Pd (Fm-3m), H trapped at a vacancy, H next to 3 Pd by DFT-r2SCAN (remark: run without spin, though r2SCAN would give the crystal moments) -> closest H-Pd contact 1.78 Å, distance from H to the nearest ideal Pd lattice site (vacant) 1.47 Å